{"compound": "Ga9In3O17", "space_group": "P6_3/mmc", "method": "an independent-particle absorption spectrum (r2SCAN+rVV10, shifted to HSE06's gap)", "computed blueshift of the optical absorption onset from the electronic band gap [eV]": 0.49, "birefringence value (Δn) at λ = 589 nm": 0.037, "n(589 nm)": 1.99}
{"compound": "Sn13Ga10Ba4", "space_group": "I-43m", "method": "r2SCAN", "V/N [Å^3/atom]": 28.6}
{"compound": "K6XeO8", "space_group": "P-1", "method": "HSE06", "computed smallest direct gap [eV]": 2.33}
{"compound": "V2Mo2O11", "space_group": "Imm2", "method": "r2SCAN+rVV10", "static k value": 21.5}
{"compound": "Cd2Te3Br4", "space_group": "P-3m1", "method": "r2SCAN+D4", "V/N [Å^3/atom]": 31.5}
{"compound": "AuIr2HfMg2", "space_group": "P4/mmm", "system": "(103) surface plane", "method": "PBEsol", "vacuum work function [eV]": 4.31}
{"compound": "ordered Ga0.5Al0.5BO3", "space_group": "C2/c", "method": "r2SCAN", "modulus of elasticity in shear [GPa]": 165, "elastic modulus [GPa]": 407}
{"compound": "Sr3IrO6", "space_group": "P21/c", "system": "(11-1) surface", "method": "r2SCAN", "surface energy per unit area [J/m²]": 1.09}
{"compound": "SnPtO4", "space_group": "Cmmm", "system": "(010) surface plane", "method": "r2SCAN", "surface energy per unit area [J/m²]": 1.29}
{"compound": "K3InSn", "space_group": "Cmc21", "method": "r2SCAN+rVV10", "net magnetization [μ_B/atom]": 0.00}
{"compound": "TaInBa2S6", "space_group": "P2_1/c", "method": "r2SCAN", "ε∞": 8.86, "wavenumber of the softest optical phonon [1/cm]": 24, "highest Γ-point phonon frequency including LO–TO splitting [1/cm]": 407, "largest principal refractive index": 2.99, "average Born effective charge of In [e]": 5.35}
{"compound": "gadolinium titanium tantalate", "space_group": "Pna2_1", "method": "r2SCAN+U", "bulk modulus B [GPa]": 191}
{"compound": "Tm3S4", "space_group": "Pmmm", "method": "r2SCAN+rVV10", "ρ [g/cc]": 6.71, "formation energy with respect to competing phases [meV per atom]": 43, "DOS(EF) [per eV per atom]": 0.23}
{"compound": "AcAs", "space_group": "Fm-3m", "system": "temperature: 300, bands: hse06, carriers: electrons, doping: 19", "method": "strained cells' stresses (r2SCAN+rVV10)", "longitudinal elastic modulus (AMSET input) [GPa]": 122}
{"compound": "Ca2Pd2Ge", "space_group": "P4/mbm", "method": "r2SCAN", "formation energy per atom [eV/atom]": -0.62}
{"compound": "Be4BN2", "space_group": "R-3m", "method": "r2SCAN", "net magnetization [μ_B/atom]": 0.00}